DFT results

r²SCAN+rVV10 gives Ti₂Bi in I4/mmm a D_calc of 8.30 g/cc. vdW-DF3-opt2 predicts that Pb₂Sn(PO₄)₂ in C2/c has a D_calc of 6.67 g/cc and an E_compound − E_competing phases of 20 meV atom⁻¹. PBE gives HfMo2 in Fd-3m a D_calc of 11.32 g/cc, an E_compound − E_competing phases of -115 meV atom⁻¹, a cohesion energy of 6.51 eV atom⁻¹ and a DOS at E_F of 0.51 per eV per atom. In experiments on HfMo2 (phase not stated), the density is 11.5 g/cm³ (approximate). r²SCAN gives TmCu2Si2 in I4/mmm a D_calc of 7.70 g/cc, an E_compound − E_competing phases of -95 meV atom⁻¹ and a DOS at E_F of 0.20 per eV per atom. r²SCAN+rVV10 gives Zn2GeSe4 in I-42m a D_calc of 5.14 g/cc, an E_compound − E_competing phases of 4 meV atom⁻¹ and a cohesion energy of 3.20 eV atom⁻¹. r²SCAN+rVV10 gives Mn(OH)₂·2H₂O in C2/m a D_calc of 2.65 g/cc and a cohesion energy of 3.67 eV atom⁻¹. r²SCAN+rVV10 predicts that Ta₃O₄F₇ in C2/m has a D_calc of 6.42 g/cc, an E_compound − E_competing phases of 74 meV atom⁻¹ and a cohesion energy of 6.37 eV atom⁻¹. r²SCAN+rVV10 predicts that ZrNF in P4/nmm has a D_calc of 5.26 g/cc, an E_compound − E_competing phases of 86 meV atom⁻¹ and a cohesion energy of 6.69 eV atom⁻¹. r²SCAN gives Ba3SrO4 in R-3m a D_calc of 5.79 g/cc, an E_compound − E_competing phases of 18 meV atom⁻¹ and a cohesion energy of 5.20 eV atom⁻¹. r²SCAN+rVV10 gives K₂Pt(NO₂)₃Cl₃ in P2₁/m a D_calc of 3.34 g/cc, an E_compound − E_competing phases of 10 meV atom⁻¹ and a cohesion energy of 3.83 eV atom⁻¹. r²SCAN predicts that La2(CN2)NCl in Cmmm has a D_calc of 4.77 g/cc, an E_compound − E_competing phases of -96 meV atom⁻¹ and a cohesion energy of 6.05 eV atom⁻¹. r²SCAN+rVV10 gives CaTe in P6₃/mmc a D_calc of 4.31 g/cc, an E_compound − E_competing phases of 42 meV atom⁻¹ and a cohesion energy of 4.24 eV atom⁻¹. Experiment gives CaTe (B1, Fm-3m) a density of 4.33 g/cm³. Experiment gives CaTe (Fm-3m) a cohesive energy of 662 kJ/mol (heats of formation). r²SCAN predicts that C14 LuMg₂ has a D_calc of 5.00 g/cc, an E_compound − E_competing phases of -14 meV atom⁻¹, a cohesion energy of 2.63 eV atom⁻¹ and a DOS at E_F of 0.81 per eV per atom. PBEsol gives MgRh₂Ge in Fm3̄m a D_calc of 9.15 g/cc and a DOS at E_F of 0.30 per eV per atom. r²SCAN+rVV10 predicts that Ag₂PdO₂ in Immm has a D_calc of 8.81 g/cc, an E_compound − E_competing phases of 29 meV atom⁻¹ and a cohesion energy of 3.64 eV atom⁻¹. r²SCAN gives BaUSi₂O₈ in Cmcm a D_calc of 5.19 g/cc, an E_compound − E_competing phases of 6 meV atom⁻¹ and a cohesion energy of 6.52 eV atom⁻¹. r²SCAN+rVV10 predicts that MgHgGeS₄ in I4̄ has a D_calc of 4.41 g/cc and an E_compound − E_competing phases of 49 meV atom⁻¹. r²SCAN gives GaAlO₃ in Pna2₁ a D_calc of 5.04 g/cc, an E_compound − E_competing phases of 20 meV atom⁻¹ and a cohesion energy of 5.67 eV atom⁻¹. r²SCAN+rVV10 gives Li3LuBr6 in C2 a D_calc of 4.47 g/cc, an E_compound − E_competing phases of 1 meV atom⁻¹ and a cohesion energy of 3.70 eV atom⁻¹. r²SCAN gives Rh3Be2 in P4/mmm (no spin) a D_calc of 9.69 g/cc, a cohesion energy of 5.27 eV atom⁻¹ and a DOS at E_F of 0.596 per eV per atom. r²SCAN gives Mg₂Hf₃Pd₂ in I4/mmm a D_calc of 9.94 g/cc, an E_compound − E_competing phases of 25 meV atom⁻¹, a cohesion energy of 4.82 eV atom⁻¹ and a DOS at E_F of 0.73 per eV per atom. PBEsol gives ordered Na₀.₂Li₀.₈H in I4/m a D_calc of 1.01 g/cc. r²SCAN gives BaIrGa in P4/nmm a D_calc of 8.90 g/cc, an E_compound − E_competing phases of 98 meV atom⁻¹, a cohesion energy of 4.47 eV atom⁻¹ and a DOS at E_F of 0.46 per eV per atom. r²SCAN+rVV10 gives LaZrGe in I4/mmm a D_calc of 6.51 g/cc, an E_compound − E_competing phases of 34 meV atom⁻¹, a cohesion energy of 5.51 eV atom⁻¹ and a DOS at E_F of 0.61 per eV per atom.